Q: What does PBEsol give for Hg2STe (space group P3m1) (remark: without LO-TO splitting)?
A: The top zone-centre optical mode is 258 cm⁻¹.

Q: What does HSE06 give for ZnBeAsH (space group P3m1)?
A: The average DOS within approximately ±0.4 eV of the Fermi level is 0.130 states/eV per atom.

Q: What does LDA (VWN) give for NbSSe (space group P3m1, trigonal)?
A: The average DOS within approximately ±0.4 eV of the Fermi level is 0.728 states/eV per atom.

Q: What does PET-MAD-S 1.6 (machine-learned potential) give for MgHg₅Se₄Te₂ (space group P3m1, trigonal) (-1% biaxial strain in the (0001) plane)?
A: The total energy per atom referenced to zero strain is 1.502 meV atom⁻¹ and the direction-averaged in-plane stress σ_ip (positive for tension) is -0.772 GPa.